First-principles data

With WC, we obtain for a neutral V_Ga center (site 4 of 4) in Ga4In3As7 (P1, #1) (28-atom cell) a theoretical occupied-unoccupied gap of 0.000 eV.